Calculated properties

## OH-terminated α-cristobalite SiO₂(101) bearing 4.9 single Si–OH groups per square nanometer, Mo atom (in C8H20MoN3; bonded to 3 N, and to O of the surface) of the adsorbed product of the step O-Mo(NtBu)2(NMe2)* + NH3 → O-Mo(NtBu)2(NH2)* + HNMe2 (earlier: Mo(NtBu)2(NMe2)2 binds at O-H and loses NMe2 as HNMe2), coverage 0.61 per nm²
r2SCAN+rVV10 results
remark: the product may have lower forms
smallest bonded Mo–N distance: 1.72 angstrom
max. Mo-N bond distance: 2.01 angstrom
Mo–O(surf) bond length: 1.92 angstrom
height z (z = 0 at the top heavy atom of the adsorbate-free surface): 1.3 angstrom